First-principles data

1. trigonal Cs2AgLaI6 (P-3m1): r2SCAN+rVV10 formation energy per atom -1.5 eV per atom